[PET-MAD-S 1.6+D3(BJ) (machine-learned potential)] Ag4ClI3 [#156], +1.5% shear strain between [1-100] and [0001]: elastic strain energy = 0.064 meV atom⁻¹, shearing stress (τ) = 0.062 GPa
[LDA] zinc-blende GaN [F-43m], -1.2% biaxial strain in the (001) plane: elastic strain energy = 2.732 meV atom⁻¹, average in-plane stress (tensile positive) = -3.334 GPa
[r2SCAN] Pb2CdSeTe2 [#107], +3% biaxial strain in the (001) plane, other dimensions held: elastic strain energy = 17.11 meV atom⁻¹, average in-plane stress (tensile positive) = 2.796 GPa
[PET-MAD-S 1.6 (machine-learned potential)] AgAu3Cu2Sn2 [Pm], -3% biaxial strain in the (001) plane: elastic strain energy = 10.34 meV atom⁻¹, average in-plane stress (tensile positive) = -3.002 GPa